- antiperovskite Er3AlC: r²SCAN (remark: 4f levels left out) calculated band gap 0.00 eV